ligand redistribution Pt(CH$_{2}$CHCH$_{2}$)$_{2}$(g) + Al(CH$_{3}$)$_{3}$(g) → Pt(CH$_{2}$CHCH$_{2}$)(CH$_{3}$)(g) + Al(CH$_{2}$CHCH$_{2}$)(CH$_{3}$)$_{2}$(g) by transition-state theory with Eckart tunneling on ωB97M-V//ωB97X-D3(BJ) (remark: not checked against measurements; in ωB97M-V at 300 °C it's limited by the products' separation, so only an upper bound) → base-10 logarithm of the limiting high-pressure rate constant k$_{∞}$ in cm³ molecule⁻¹ s⁻¹ at 100 °C -24.3, base-10 logarithm of the limiting high-pressure rate constant k$_{∞}$ in cm³ molecule⁻¹ s⁻¹ at 200 °C -20.7, base-10 logarithm of the limiting high-pressure rate constant k$_{∞}$ in cm³ molecule⁻¹ s⁻¹ at 300 °C -18.5, base-10 logarithm of the limiting high-pressure rate constant k$_{∞}$ in cm³ molecule⁻¹ s⁻¹ at 400 °C -17.7
gas-phase reaction Ru(C6H6) + Si(OH)4 → RuH(OSi(OH)3)(C6H6), second reactant: a molecular model of a silanol, in a model with no Si-H; surface modeled: silica by transition-state theory with Eckart tunneling on ωB97M-V//ωB97X-D3(BJ) (ωB97X-V for some structures) (remark: not checked against measurements; another of the model's groups binds in the highest saddle, which may lie too low; needs a change of spin, so may be far slower; overstated, as the saddle lies below the reactants) → log10 of the HPL rate coefficient (cm³ molecule⁻¹ s⁻¹) on the singlet PES at 100 °C -13.4, log10 of the HPL rate coefficient (cm³ molecule⁻¹ s⁻¹) on the singlet PES at 200 °C -13.9, log10 of the HPL rate coefficient (cm³ molecule⁻¹ s⁻¹) on the singlet PES at 300 °C -14.2, log10 of the HPL rate coefficient (cm³ molecule⁻¹ s⁻¹) on the singlet PES at 400 °C -14.3